Simulation summary

When the N-N pair (N_O–N_O) in bixbyite In2O3 (charge +2, spin 1, about C2 symmetry, nucleus: In with 6 O at 2.12 to 2.23 Å, 4.83 Å from the atom with the most spin, mean of 2 alike) is calculated with PBEsol on HSE06 geometries (remark: the isotropic part lacks core polarization), the isotropic hyperfine coupling constant a_iso for ¹¹⁵In is 14.6 MHz and the ¹¹⁵In anisotropic HF coupling A_aniso (A∥ = A_iso + 2A_aniso) is 0.69 MHz.